Simulation summary

## monoclinic LaIrC₂ (Cc)
r2SCAN results
theoretical E_g: 0.00 eV

## orthorhombic C₂H₆Cd₃I₆N₂O₂ (Pnnm)
HSE06 results
theoretical E_g: 3.35 eV

## triclinic C₅H₆N₂O₅ (P-1)
r²SCAN with spin–orbit coupling results
valence-band spin splitting: 0.00 meV
spin-splitting coefficient α_VB: 0.00 eV Å
conduction-band spin splitting: 0.00 meV
linear spin-splitting coefficient of the conduction band: 0.00 eV Å

## trigonal TaW₂ (P-3m1)
r2SCAN results
bare conduction-electron plasma energy E_p: 7.12 eV
plasmonic FOM (−Re ε/Im ε) at 633 nm: 0.11
opaque-surface solar absorptance α_sol: 36 %
visible light transmission (VLT) through a 10 nm film: 21 %
hyperbolic spectral bandwidth Δ(ħω): 0.00 eV
average imaginary part of the interband relative permittivity (800–2500 nm): 31

## tetragonal Ag₉Zn₂Sn (P4/mmm)
r2SCAN results
imaginary dielectric function ε_2 (interband only) at 0.5 eV: 105
imaginary dielectric function ε_2 (interband only) at 0.75 eV: 46
imaginary dielectric function ε_2 (interband only) at 1 eV: 33
imaginary dielectric function ε_2 (interband only) at 1.25 eV: 21
imaginary dielectric function ε_2 (interband only) at 1.5 eV: 15
imaginary dielectric function ε_2 (interband only) at 2 eV: 5.9

## Ta2FeCoRh2Zn2 (P-4m2)
r2SCAN results
electronic density of states N(E_F) with SO coupling: 0.41 per eV per atom
spin-orbit-corrected cohesive energy E_coh: 5.07 eV atom⁻¹

## monoclinic AgAl₅Po₈ (C2)
r²SCAN+rVV10 results
mean Ag Bader volume: 26.1 Å³
mean Al Bader volume: 11.5 Å³
mean Po Bader volume: 48.9 Å³

## tetragonal Sc₂ZrIr₃ (P4/mmm)
r2SCAN results
bare conduction-electron plasma energy E_p: 5.19 eV
minimum Drude plasma frequency over polarization directions: 3.70 eV
first (lowest) plasmon energy: 13.21 eV
plasmonic FOM (−Re ε/Im ε) at 633 nm: 0.29
opaque-surface solar absorptance α_sol: 40 %
visible light transmission (VLT) through a 10 nm film: 30 %

## rhombohedral HfTi₂MnCo₈ (R3m)
r2SCAN results
modulus of the Hf atomic spin moment with SO coupling: 0.30 μB
modulus of the Ti atomic spin moment with SO coupling: 0.77 μB
modulus of the Mn atomic spin moment with SO coupling: 3.75 μB
net μ_spin (SOC): 13.18 μB per formula unit

## orthorhombic YMoRu (Imma)
r2SCAN results
elastic stiffness C44: 41.9 GPa
elastic stiffness C55: 34.1 GPa
elastic stiffness C66: 25.9 GPa

## YSbAt6 (C2)
r²SCAN+rVV10 results
occupation n_6p per At atom: 5.2
normalized first moment of the occupied At 6p projected density of states about the VBM: -1.64 eV

## orthorhombic Ag₂InF₅ (Cmcm)
HSE06 results
theoretical lowest direct bandgap: 3.15 eV
theoretical band-gap energy (incl. SOC): 2.96 eV